Computed values

r2SCAN+rVV10 predicts that a PbGeSSe monolayer of the SnS structure type whose top side carries Ge and S and whose bottom side carries Pb and Se (homogeneous polarization reversal with the lattice held fixed) (remark: not checked against measurements) has an energy barrier ΔE for ferroelectric switching of 338.92 meV per 4-atom cell.